Simulation summary

Compound	Symmetry	Theory	Result
Tl3Sr2PaO6	C2/m	r2SCAN	mean Bader basin volume (Tl) 27.6 Å³; mean Bader basin volume (Sr) 17.1 Å³; mean Bader basin volume (Pa) 15.7 Å³; mean Bader basin volume (O) 15.2 Å³
Ti8Sn2Te	C2/m	r2SCAN	mean Bader basin volume (Ti) 14.8 Å³; mean Bader basin volume (Sn) 27.7 Å³; mean Bader basin volume (Te) 27.2 Å³
KTlB2Br8	R-3	r2SCAN+rVV10	mean Bader basin volume (K) 22.9 Å³; mean Bader basin volume (Tl) 31.6 Å³; mean Bader basin volume (B) 4.4 Å³; mean Bader basin volume (Br) 36.3 Å³
Cs3KZn2Br8	#164	r2SCAN+rVV10	mean Bader basin volume (Cs) 42.2 Å³; mean Bader basin volume (K) 19.4 Å³; mean Bader basin volume (Zn) 13.6 Å³; mean Bader basin volume (Br) 44.1 Å³